DFT results

Within HSE06 on r2SCAN geometries, amorphous In-Zn mixed oxide with a molar In-to-Zn ratio of 1:1 (without defects) (remark: such values missed their lab check, which had only other elements; a learned potential made the glass) is found to have a mean absolute ¹¹⁵In quadrupolar coupling constant C_Q averaged over 7 quenched samples of 210 MHz, a minimum over 7 quenched structures of the average absolute quadrupolar coupling C_Q for ¹¹⁵In of 188 MHz, an upper end of the range of mean ¹¹⁵In C_Q magnitudes across 7 quenched samples of 218 MHz and a 1σ variation of the mean ¹¹⁵In C_Q magnitude across 7 quenched samples of 10 MHz.
Within r²SCAN, the 60 In atoms in amorphous In-Zn mixed oxide with a molar In-to-Zn ratio of 5:1 (quenched sample no. 7, free of defects) (remark: such values missed their lab check, which had only other elements; a learned potential made the glass) is found to have an all-site mean magnitude of C_Q (e²qQ/h) for ¹¹⁵In of 200 MHz, a ⟨abs(C_Q)⟩ of ¹¹⁵In over the 30 sites with 5 In–O bonds each of 204 MHz and a ⟨abs(C_Q)⟩ of ¹¹⁵In over the 28 sites with 6 In–O bonds each of 192 MHz.